crystal & functional & remark & work of interfacial separation [J/m2] \\
\hline
Cmcm LaRh(010) on Fm-3m NaCl(100) & r2SCAN+rVV10 & this method failed a lab check: work of separation & 0.780 \\